Simulation summary

HSE06 run on Sr₂CaMg₃, (110) film, thickness ≈ 9 Å, indices referred to the ordered cell finished: density of states within about 0.2 eV of the Fermi level = 0.773 states/eV per atom
HSE06 run on HfCoSi in Pnma, (010) surface, 5.7 Å film finished: density of states within about 0.2 eV of the Fermi level = 0.390 states/eV per atom